DFT results

crystal & symmetry & system & theory & result \\
\hline
Ca3Pd3(BO3)4 & I-43d & - & r2SCAN+rVV10 & average volume per atom 13 A^3/atom \\
Cd4MgO5 & No. 87 & - & HSE06 & computed band-gap energy 1.3 eV \\
ScFe4Mn4Y3O16 & No. 1 & - & r2SCAN & computed band-gap energy 0.4 eV \\
CaCu5-type LaNi5 & P6/mmm & interstitial C & r2SCAN & binding energy Eb of one inserted C atom -0.23 eV; V(host + one C atom) − V(host) 12.5 Å3; change in total magnetic moment of the cell on adding one C atom -1.7 μ_B \\
Ca3TeSe2 (10-10) & No. 194 & - & r2SCAN+rVV10 & surface energy 0.7 J/m^2 \\
HfCs2O3 & No. 62 & - & r2SCAN+rVV10 & bulk elastic modulus 32 GPa \\
Ba2As7Br & No. 11 & - & r2SCAN & net magnetic moment μ 0.0 μB per atom \\
AlOs4Ti2Sb (113) & No. 123 & - & r2SCAN & work function Φ 4.3 eV \\